Computed values

crystal	space group	system	functional	remark	E<sub>surf</sub> [J m-2]
vanadium dioxide fluoride	Pcca, no. 54	(0 1 1) face	r²SCAN+rVV10	-	0.3
Zr<sub>2</sub>Co<sub>3</sub>Ga	P6<sub>3</sub>/mmc, no. 194	(10-12) face, no spin	PBEsol	-	2.2
beryllium polyphosphate	C2/m, no. 12	(0 1 0) face	r²SCAN+rVV10	-	0.5
PaVO<sub>5</sub>	P2<sub>1</sub>/c, no. 14	(0 1 1) face	r²SCAN	-	0.7
Ni<sub>9</sub>RuCu<sub>2</sub>	P-3m1, no. 164	(0001) face	r²SCAN	-	2.1
YMg3(AsO4)(SO4)3	P-4m2	(110) surface	r²SCAN	-	0.6
CsPd<sub>2</sub>Rh<sub>2</sub>O<sub>8</sub>	Cmcm, no. 63	(0 0 1) face	r²SCAN	-	0.2
LiNi<sub>3</sub>Sn<sub>2</sub>	Pnnm, no. 58	(0 3 1) face, no spin	r²SCAN	-	1.1
ThHf<sub>2</sub>N<sub>2</sub>	R-3m, no. 166	(01-15) face	r²SCAN	-	1.5
Mg<sub>2</sub>CdAs<sub>2</sub>	Pmma, no. 51	(2 0 1) face	r²SCAN	-	0.5
Nb<sub>3</sub>Te<sub>2</sub>Br<sub>4</sub>	P-1, no. 2	(0 1 -1) face	r²SCAN+D4	-	0.2
Co<sub>15</sub>Ga<sub>16</sub>Sn	Fm-3m, no. 225	(1 1 1) face	r²SCAN	-	1.2
NaLi<sub>3</sub>TiTeSe<sub>3</sub>	Pnma, no. 62	(3 1 0) face	r²SCAN+rVV10	may be polar	0.4
Pt4Al	I4/m	(101) surface	r²SCAN	-	1.8
ErMgAu	P-62m, no. 189	(20-21) face	r²SCAN	-	1.2
Sr<sub>2</sub>Pt<sub>5</sub>B<sub>2</sub>	P4/mmm, no. 123	(1 1 3) face	LDA	-	1.2